{"compound": "AlGaZnTeSe3", "space_group": "No. 1", "method": "r2SCAN+rVV10", "shear modulus [GPa]": 26, "Young's modulus [GPa]": 65}
{"compound": "iron nickel germanide (FeNi3Ge4)", "space_group": "No. 6", "method": "r2SCAN", "shear modulus [GPa]": 64, "Young's modulus [GPa]": 165}
{"compound": "Ba6PdCu", "space_group": "P-31c", "method": "r2SCAN", "shear modulus [GPa]": 7, "Young's modulus [GPa]": 18}
{"compound": "alluaudite-like Na3In2P3O12", "method": "r2SCAN", "shear modulus [GPa]": 46, "Young's modulus [GPa]": 118}
{"compound": "cesium lanthanum ruthenium arsenide (CsLaRu4As4)", "space_group": "No. 123", "method": "r2SCAN", "shear modulus [GPa]": 36, "Young's modulus [GPa]": 93}
{"compound": "1T-TiSe2", "space_group": "P-3m1", "method": "r2SCAN+rVV10", "shear modulus [GPa]": 25, "Young's modulus [GPa]": 62}
{"compound": "intermetallic KPt2Sn", "space_group": "No. 59", "method": "r2SCAN", "shear modulus [GPa]": 18, "Young's modulus [GPa]": 46}
{"compound": "Mg2WO5", "space_group": "Cmcm", "method": "r2SCAN", "shear modulus [GPa]": 63, "Young's modulus [GPa]": 163}
{"compound": "niobium vanadium oxide (Nb3VO10)", "space_group": "No. 15", "method": "r2SCAN", "shear modulus [GPa]": 41, "Young's modulus [GPa]": 91}
{"compound": "rhodium palladium gallium germanide (RhPd4Ga2Ge)", "space_group": "No. 55", "method": "r2SCAN+rVV10", "shear modulus [GPa]": 46, "Young's modulus [GPa]": 128}
{"compound": "manganese cobalt silicide (MnCo3Si6)", "space_group": "No. 164", "method": "r2SCAN", "shear modulus [GPa]": 105, "Young's modulus [GPa]": 272}
{"compound": "CaAl2O4", "space_group": "Fd-3m", "method": "r2SCAN", "shear modulus [GPa]": 51, "Young's modulus [GPa]": 139}
{"compound": "brownmillerite-type GaMnCa2O5", "space_group": "No. 46", "method": "r2SCAN", "shear modulus [GPa]": 62, "Young's modulus [GPa]": 162}
{"compound": "Co(H2PO2)Cl·H2O", "space_group": "No. 61", "method": "r2SCAN+U+rVV10", "shear modulus [GPa]": 11, "Young's modulus [GPa]": 28}
{"compound": "niobium fluoride (Nb3F7)", "space_group": "No. 139", "method": "r2SCAN+rVV10", "shear modulus [GPa]": 24, "Young's modulus [GPa]": 59}
{"compound": "TaIrB", "space_group": "Pnma", "method": "r2SCAN", "shear modulus [GPa]": 157, "Young's modulus [GPa]": 405}
{"compound": "neodymium hafnium nitride (Nd2HfN3)", "space_group": "No. 164", "method": "r2SCAN", "shear modulus [GPa]": 122, "Young's modulus [GPa]": 300}
{"compound": "Be2GeSiAs4", "space_group": "No. 4", "method": "r2SCAN+rVV10", "shear modulus [GPa]": 61, "Young's modulus [GPa]": 146}
{"compound": "Mn8Ca7Si17O48", "space_group": "No. 1", "method": "r2SCAN+U", "shear modulus [GPa]": 53, "Young's modulus [GPa]": 135}
{"compound": "Na7O6P", "space_group": "No. 9", "method": "PBEsol", "shear modulus [GPa]": 24, "Young's modulus [GPa]": 60}
{"compound": "MoNb4Ge5Sb5", "space_group": "No. 129", "method": "r2SCAN", "shear modulus [GPa]": 86, "Young's modulus [GPa]": 213}
{"compound": "ordered InAs0.6P0.4", "space_group": "No. 44", "method": "r2SCAN", "shear modulus [GPa]": 31, "Young's modulus [GPa]": 80}
{"compound": "NiAl2S4", "space_group": "P-3m1", "method": "r2SCAN+rVV10", "shear modulus [GPa]": 26, "Young's modulus [GPa]": 65}
{"compound": "Gd2Si2O7", "space_group": "C2/m", "method": "r2SCAN", "shear modulus [GPa]": 55, "Young's modulus [GPa]": 146}